DFT results

With r²SCAN+rVV10 on rescaled r²SCAN geometries, we obtain for Cl trapped at a vacancy of Al in ScAl (Pm-3m) (Cl next to 1 Al and 4 Sc) (remark: not checked against measurements) a vacancy trapping energy of interstitial chlorine neglecting zero-point energy (positive when trapping is favorable) of 2.13 eV and a Cl–vacancy binding energy (relative to interstitial Cl, positive for attraction, with r2SCAN ZPE correction) of 2.14 eV.

With r2SCAN, we obtain for chlorine trapped by the ruthenium vacancy in RuSi (#221) (Cl with 6 Si and 2 Ru neighbors) (remark: not checked against measurements; the small cell strains the interstitial, raising its energy) a vacancy trapping energy of interstitial chlorine neglecting zero-point energy (positive when trapping is favorable) of 4.47 eV and a vacancy trapping energy of interstitial chlorine with zero-point correction (positive when trapping is favorable) of 4.48 eV.

With r2SCAN, we obtain for Cl trapped at a vacancy of Al in IrAl (Pm-3m) (Cl next to 8 Ir and 6 Al) (remark: not checked against measurements; the real crystal is probably full of vacancies, unlike this ideal one; the small cell strains the interstitial, raising its energy) a vacancy trapping energy of interstitial chlorine neglecting zero-point energy (positive when trapping is favorable) of 4.02 eV and a vacancy trapping energy of interstitial chlorine with zero-point correction (positive when trapping is favorable) of 4.06 eV.

Calculations on chlorine trapped by the titanium vacancy in TiAl3 (#139) (Cl with 3 Ti and 9 Al neighbors, one Al leaving its site to form the antisite Al_Ti) with PBEsol on rescaled r²SCAN geometries (remark: not checked against measurements) yield a vacancy trapping energy of interstitial chlorine neglecting zero-point energy (positive when trapping is favorable) of 3.23 eV and a Cl–vacancy binding energy (relative to interstitial Cl, positive for attraction, with r2SCAN ZPE correction) of 3.25 eV.

With r2SCAN, we obtain for chlorine trapped by the aluminum vacancy in Al3Sc (#221) (Cl with 8 Al and 4 Sc neighbors) (remark: not checked against measurements) a vacancy trapping energy of interstitial chlorine neglecting zero-point energy (positive when trapping is favorable) of 3.42 eV and a vacancy trapping energy of interstitial chlorine with zero-point correction (positive when trapping is favorable) of 3.44 eV.